Compound; Space group; Theory; Computed bandgap [eV]
HgMgS4Zn2; I-42m; DD-RSH-CAM with spin-orbit coupling; 3.28
Au2BaSe4Si; I222; DD-RSH-CAM with spin-orbit coupling; 1.64